Calculated properties

Within HSE06@PBE, GeLi4O4 (No. 63) is found to have a calculated largest eigenvalue gap in the neighborhood of the Fermi level of 6.079 eV and a calculated HOMO-LUMO gap of 6.079 eV.
S2Se2TeZn5 (No. 119) was studied in r²SCAN, where its calculated largest eigenvalue gap in the neighborhood of the Fermi level equals 1.672 eV and its calculated HOMO-LUMO gap equals 1.672 eV.
Within revPBE, a neutral In-on-Sc antisite in ScIn3N4 (P4/mmm) (under -3% of biaxial strain in the (001) plane, 32-atom cell) is found to have a calculated largest eigenvalue gap in the neighborhood of the Fermi level of 0.366 eV and a calculated HOMO-LUMO gap of 0.366 eV.
Within GGA-PBEsol, O3W (No. 129) is found to have a calculated largest eigenvalue gap in the neighborhood of the Fermi level of 0.571 eV and a calculated HOMO-LUMO gap of 0.571 eV. In experiments on O3W (phase not stated), the band gap is 2.8 eV (indirect, approximate).